At the r2SCAN meta-GGA level, FeScO2(OH)2 (space group Fdd2) shows a calculated least direct gap of 1.85 eV.